DFT-r2SCAN predicts that tetragonal Mo4RhB4 (molybdenum rhodium boride) (P-4m2, #115) has a heat of formation of -0.43 eV/atom.
r2SCAN+rVV10 predicts that orthorhombic Bi4O5S (Pcc2, #27) has a heat of formation of -1.21 eV/atom.
DFT-r2SCAN predicts that monoclinic intermetallic Tc4Os3Al (Pm, #6) has a heat of formation of -0.16 eV/atom.
r2SCAN+rVV10 gives orthorhombic MgAgAs (magnesium silver arsenide) (Pnma, #62) a heat of formation of -0.34 eV/atom.
r2SCAN+rVV10 predicts that monoclinic PtWSe3 (platinum tungsten selenide) (Pm, #6) has a heat of formation of -0.20 eV/atom.
DFT-r2SCAN gives monoclinic KNaNpO3 (potassium sodium neptunium oxide) (C2/m, #12) a heat of formation of -2.65 eV/atom.
r2SCAN+rVV10 gives orthorhombic Cu4AlP2 (copper aluminum phosphide) (Pmm2, #25) a heat of formation of 0.04 eV/atom.
DFT-r2SCAN gives tetragonal intermetallic IrCu2Ag (P4/nmm, #129) a heat of formation of 0.03 eV/atom.